Computed values

Q: What does DFT (r2SCAN) give for BaSO$_4$ in Pnma, no. 62?
A: The a-axis length is 8.931 Å, the lattice parameter b is 5.474 Å and the c lattice constant is 7.195 Å.
Experiment gives it a = 8.88 Å (oP24, on the paper's own axes).